DFT results

HSE06 run on monoclinic polymorph of HfO2 (P21/c) with 12.5% overall cation-site Ce occupancy built up by filling adjacent cation layers in turn parallel to the bc plane of the polar phase, Hf28Ce4O64 supercell, cell shape and volume relaxed to zero stress (remark: not checked against measurements) finished: shortest edge of the pseudocubic cell = 5.183 Å, middle edge of the pseudocubic cell = 5.209 Å, longest edge of the pseudocubic cell = 5.351 Å
DD-r2SCAN run on 2H-aluminum nitride, point defect C_N, μ_tot(q = +1) = 2 μB, μ_tot(q = 0) = 1 μB (remark: such values missed their lab check) finished: emission width at 0 K (electron capture at charge +1) = 0.58 eV
r2SCAN+rVV10 on rescaled r2SCAN geometries run on tungsten (W) [Im-3m, no. 229], point defect F_i, P_HF = P_H2 = 1 bar, solid solution only, compounds not considered (remark: not checked against measurements) finished: log10 of the solubility in F atoms per host atom (100 °C) = -80.3, log10 of the solubility in F atoms per host atom (400 °C) = -46.4, log10 of the solubility in F atoms per host atom (800 °C) = -30.7
r2SCAN on r2SCAN+rVV10 geometries run on TiSi2(001) (Strukturbericht C54, clean surface), N atom (bonded to 2 C and Si, and to Ti of the surface) of intact adsorbed SiMe2(NMe2)2, surface coverage 0.64 nm⁻² (remark: the thin slab distorts; the surface is metastable, as it has a lower form) finished: Bader charge of N (ground state) = -1.47 e